First-principles data

[PBEsol on HSE06 geometries] wurtzite gallium(III) nitride, (Fe_Ga + Zn_Ga) complex, charge 0, spin 2, about C1 symmetry, nucleus: N with 1 Fe at 1.95 Å and 3 Ga at 1.95 to 1.97 Å, 1.95 Å from the atom with the most spin: isotropic part of the nitrogen-14 hyperfine tensor = 6.41 MHz, ¹⁴N dipolar HFCC A_dip (A∥ = A_iso + 2A_dip) = 1.39 MHz, ¹⁴N nuclear quadrupole coupling constant = -0.79 MHz, ∫(ρ↑ − ρ↓) dV over the atom's Voronoi cell = 0.197 electrons
[PBEsol on HSE06 geometries] m-hafnia, (N_O + Cu_i) complex, charge +1, spin 1/2, on the O site with 3 Hf at a mean 2.08 Å, about C1 symmetry, nucleus: N with 1 Cu at 1.90 Å and 3 Hf at 2.09 to 2.14 Å, part of the defect, 1.9 Å from the atom with the most spin: isotropic part of the nitrogen-14 hyperfine tensor = 6.40 MHz, ¹⁴N dipolar HFCC A_dip (A∥ = A_iso + 2A_dip) = 7.91 MHz, ¹⁴N nuclear quadrupole coupling constant = 3.12 MHz, ∫(ρ↑ − ρ↓) dV over the atom's Voronoi cell = 0.167 electrons
[DD-PBE0 on HSE06 geometries] 2H-aluminum nitride, (S_N + Zr_Al) complex, charge -1, spin 1/2, about C1 symmetry, nucleus: N with 3 Al at 1.81 to 1.86 Å and 1 Zr at 2.13 Å, 2.13 Å from the atom with the most spin (remark: the ground state is unsure): isotropic part of the nitrogen-14 hyperfine tensor = -0.33 MHz, ¹⁴N dipolar HFCC A_dip (A∥ = A_iso + 2A_dip) = 2.10 MHz, ¹⁴N nuclear quadrupole coupling constant = -1.07 MHz, ∫(ρ↑ − ρ↓) dV over the atom's Voronoi cell = 0.054 electrons
[PBEsol on HSE06 geometries] theta-aluminum oxide, (N_O + H_i) complex, charge +1, spin 1/2, on the O site with 3 Al at a mean 1.79 Å, about C1 symmetry, nucleus: N with 3 Al at 1.82 to 1.91 Å, part of the defect and with the most spin (remark: this charge is never the stable one): isotropic part of the nitrogen-14 hyperfine tensor = 18.7 MHz, ¹⁴N dipolar HFCC A_dip (A∥ = A_iso + 2A_dip) = 36.3 MHz, ¹⁴N nuclear quadrupole coupling constant = 5.06 MHz, ∫(ρ↑ − ρ↓) dV over the atom's Voronoi cell = 0.777 electrons
[hybrid DFT (HSE06)] hexagonal boron nitride, (Al_B + Si_B) complex, at the measured lattice, charge 0, spin 1/2, about C1 symmetry, nucleus: N with 3 B at 1.44 to 1.45 Å, 3.12 Å from the atom with the most spin: isotropic part of the nitrogen-14 hyperfine tensor = 11.6 MHz, ¹⁴N dipolar HFCC A_dip (A∥ = A_iso + 2A_dip) = 2.42 MHz, ¹⁴N nuclear quadrupole coupling constant = -0.11 MHz, electric field gradient asymmetry parameter = 0.02, ∫(ρ↑ − ρ↓) dV over the atom's Voronoi cell = 0.058 electrons, spin-up minus spin-down s occupation in the atom's PAW sphere = 0.004 electrons
[DD-PBE0 on HSE06 geometries] β-silicon nitride (P6_3/m, hexagonal), (C_Si + Ti_Si) complex, charge -3, spin 1/2, about C1 symmetry, nucleus: N with 1 C at 1.43 Å, 1 Si at 1.70 Å and 1 Ti at 1.91 Å, 1.91 Å from the atom with the most spin: isotropic part of the nitrogen-14 hyperfine tensor = -5.56 MHz, ¹⁴N dipolar HFCC A_dip (A∥ = A_iso + 2A_dip) = -0.68 MHz, ¹⁴N nuclear quadrupole coupling constant = 2.76 MHz, ∫(ρ↑ − ρ↓) dV over the atom's Voronoi cell = -0.008 electrons
[PBEsol on HSE06 geometries] rutile stannic oxide (P4_2/mnm, tetragonal), (N_O + N_O) complex, charge 0, spin 1, about C2h symmetry, nucleus: N with 3 Sn at 2.10 to 2.11 Å, part of the defect and with the most spin, mean of 2 alike: isotropic part of the nitrogen-14 hyperfine tensor = 11.5 MHz, ¹⁴N dipolar HFCC A_dip (A∥ = A_iso + 2A_dip) = 18.8 MHz, ¹⁴N nuclear quadrupole coupling constant = 3.61 MHz, ∫(ρ↑ − ρ↓) dV over the atom's Voronoi cell = 0.852 electrons